DFT results

| compound | space group | system | functional | remark | result |
|---|---|---|---|---|---|
| W2S3Se | P3m1, trigonal | V_W^0 (next to 6 S), under +1% of biaxial strain in the (0001) plane, 24-atom cell | PBE+D3(BJ) | - | average outward breathing displacement of the defect's nearest neighbours 0.025 Å; largest displacement magnitude among host-lattice atoms 0.083 Å |
| Fe4CoPdNi2 | Amm2 | neutral Pd vacancy, 32-atom cell | PBEsol | - | average outward breathing displacement of the defect's nearest neighbours -0.083 Å; largest displacement magnitude among host-lattice atoms 0.198 Å |
| AgAu2 | Immm, orthorhombic | V_Au^0, 27-atom cell | PBEsol | - | average outward breathing displacement of the defect's nearest neighbours -0.042 Å; largest displacement magnitude among host-lattice atoms 0.082 Å |
| TaSi3C4 | P3m1, trigonal | V_C^0 (site 2 of 4), 32-atom cell | PBE | - | average outward breathing displacement of the defect's nearest neighbours -0.089 Å; largest displacement magnitude among host-lattice atoms 0.332 Å |
| cubic WO3 | - | V_O^0, 32-atom cell | PBE | - | average outward breathing displacement of the defect's nearest neighbours 0.105 Å; largest displacement magnitude among host-lattice atoms 0.105 Å |
| SnZrS4 | P-3m1, trigonal | V_S^0 (next to 3 Zr), 24-atom cell | PBE+D3(BJ) | - | average outward breathing displacement of the defect's nearest neighbours 0.067 Å; largest displacement magnitude among host-lattice atoms 0.070 Å |
| WMoSe4 | P-3m1 | neutral Mo vacancy, 36-atom cell | PBE+D3(BJ) | - | average outward breathing displacement of the defect's nearest neighbours -0.022 Å; largest displacement magnitude among host-lattice atoms 0.034 Å |
| RuZrP | P31m, trigonal | Ru_P^0 (next to 6 Ru and 3 Zr), 27-atom cell | r2SCAN | - | average outward breathing displacement of the defect's nearest neighbours 0.039 Å; largest displacement magnitude among host-lattice atoms 0.163 Å |
| MoWS2Se2 | P-6m2, hexagonal | V_Mo^0, 24-atom cell | PBE+D3(BJ) | - | average outward breathing displacement of the defect's nearest neighbours 0.014 Å; largest displacement magnitude among host-lattice atoms 0.045 Å |
| TaNbCo4 | F-43m | neutral Ta-on-Co antisite, 24-atom cell | PBEsol | - | average outward breathing displacement of the defect's nearest neighbours 0.039 Å; largest displacement magnitude among host-lattice atoms 0.112 Å |
| GaAl2As3 | I-4m2 | neutral Al-on-Ga antisite, 30-atom cell | PBEsol | - | average outward breathing displacement of the defect's nearest neighbours -0.006 Å; largest displacement magnitude among host-lattice atoms 0.006 Å |
| Al4P2AsSb | P-42m | neutral Al vacancy, 32-atom cell | PBE | - | average outward breathing displacement of the defect's nearest neighbours -0.232 Å; largest displacement magnitude among host-lattice atoms 0.736 Å |
| Sn2Ge5Si | R3m, rhombohedral | Ge_Sn^0 (next to 4 Ge), 32-atom cell | r2SCAN | - | average outward breathing displacement of the defect's nearest neighbours -0.115 Å; largest displacement magnitude among host-lattice atoms 0.133 Å |
| Al2GaN3 | Cm, monoclinic | V_Ga^0 (site 2 of 2), 36-atom cell | PBE | - | average outward breathing displacement of the defect's nearest neighbours 0.160 Å; largest displacement magnitude among host-lattice atoms 0.190 Å |
| PtBiTe | P213 | neutral Bi-on-Pt antisite, 24-atom cell | r2SCAN | - | average outward breathing displacement of the defect's nearest neighbours 0.248 Å; largest displacement magnitude among host-lattice atoms 0.256 Å |
| HfTa2Ge6 | C222 | neutral Ta vacancy, 36-atom cell | PBEsol | - | average outward breathing displacement of the defect's nearest neighbours -0.057 Å; largest displacement magnitude among host-lattice atoms 0.133 Å |
| Li2TaNbS6 | R3 | neutral Nb-on-Li antisite (site 2 of 2), 30-atom cell | PBEsol | - | average outward breathing displacement of the defect's nearest neighbours -0.077 Å; largest displacement magnitude among host-lattice atoms 0.382 Å |
| AlSc5N6 | P2/m, monoclinic | V_N^0 (site 3 of 4), 24-atom cell | r2SCAN | - | average outward breathing displacement of the defect's nearest neighbours 0.062 Å; largest displacement magnitude among host-lattice atoms 0.133 Å |
| Ti2ZrBa3O9 | P-3m1, trigonal | V_Ba^0 (site 2 of 2), 30-atom cell | PBEsol | - | average outward breathing displacement of the defect's nearest neighbours 0.026 Å; largest displacement magnitude among host-lattice atoms 0.157 Å |
| Al10MoW | P312, trigonal | V_Al^0 (site 5 of 5), 36-atom cell | PBEsol | - | average outward breathing displacement of the defect's nearest neighbours -0.029 Å; largest displacement magnitude among host-lattice atoms 0.143 Å |
| Sn3Ge | P-4m2 | neutral Sn-on-Ge antisite, under -1.6% of biaxial strain in the (001) plane, 32-atom cell | PBE | - | average outward breathing displacement of the defect's nearest neighbours 0.136 Å; largest displacement magnitude among host-lattice atoms 0.136 Å |
| Zn5Mg3O8 | Amm2, orthorhombic | V_O^0 (site 5 of 5), 32-atom cell | LDA | - | average outward breathing displacement of the defect's nearest neighbours -0.157 Å; largest displacement magnitude among host-lattice atoms 0.264 Å |
| CuPt-ordered Ga2PAs | - | V_Ga^0 (next to 1 As and 3 P), 28-atom cell | PBE | - | average outward breathing displacement of the defect's nearest neighbours -0.138 Å; largest displacement magnitude among host-lattice atoms 0.271 Å |
| AlCo2Nb | P4/mmm, tetragonal | Al_Nb^0, 32-atom cell | PBE | - | average outward breathing displacement of the defect's nearest neighbours -0.030 Å; largest displacement magnitude among host-lattice atoms 0.041 Å |
| NbYO4 | P2/c, monoclinic | Y_Nb^0, 24-atom cell | PBEsol | doubtful: the result may have an error that comes from the set-up or the analysis | average outward breathing displacement of the defect's nearest neighbours 0.247 Å |
| Si7C | P-4m2, tetragonal | V_Si^0 (site 3 of 4), 32-atom cell | PBEsol | - | average outward breathing displacement of the defect's nearest neighbours -0.384 Å; largest displacement magnitude among host-lattice atoms 0.400 Å |
| Mo2S2SeTe | P3m1, trigonal | Mo_Se^0, 24-atom cell | rev-vdW-DF2 | - | average outward breathing displacement of the defect's nearest neighbours -0.055 Å; largest displacement magnitude among host-lattice atoms 0.060 Å |
| GaSBr | Pmmn, orthorhombic | V_Br^0, 24-atom cell | PBE+D3(BJ) | - | average outward breathing displacement of the defect's nearest neighbours 0.265 Å; largest displacement magnitude among host-lattice atoms 0.268 Å |
| WTaSSe3 | P3m1, trigonal | V_Ta^0, 24-atom cell | rev-vdW-DF2 | - | average outward breathing displacement of the defect's nearest neighbours 0.042 Å; largest displacement magnitude among host-lattice atoms 0.152 Å |
| cristobalite-like BPO4 | - | V_P^0, 30-atom cell | PBE | - | average outward breathing displacement of the defect's nearest neighbours -0.236 Å; largest displacement magnitude among host-lattice atoms 0.867 Å |
| Al2In4As5Sb | Cm, monoclinic | V_As^0 (site 4 of 5), 36-atom cell | r2SCAN | - | average outward breathing displacement of the defect's nearest neighbours -0.200 Å; largest displacement magnitude among host-lattice atoms 0.444 Å |
| antiperovskite Na3OCl | - | V_O^0, 35-atom cell | r2SCAN | - | average outward breathing displacement of the defect's nearest neighbours 0.060 Å; largest displacement magnitude among host-lattice atoms 0.074 Å |